Simulation summary

Within PBEsol, PbSnSeTe in R3m, no. 160 (at 2 GPa) is found to have a change in volume of -3.668 %.
ordered ZrSe0.5S0.5 in Imm2, no. 44 (at the lattice parameters of Ti2SeS) was studied in r2SCAN, where its density of states within about 0.2 eV of the Fermi level equals 0.088 states/eV per atom.
Within PET-MAD-S 1.6 (machine-learned potential), Ti8C5 in R-3m, no. 166 ((0001) biaxial strain, ε = +1.5%) is found to have a volume of 12.7 Å³ per atom.
Within PBEsol, CoPt2Cu in I-4m2, no. 119 is found to have a Drude plasma energy (along c) of 4.085 eV, a resistivity times mean free path, ρλ (mean over directions) of 8.522 10⁻¹⁶ Ω m², a resistivity times mean free path, ρλ (in the basal plane) of 7.539 10⁻¹⁶ Ω m² and a resistivity times mean free path, ρλ (along c) of 11.53 10⁻¹⁶ Ω m².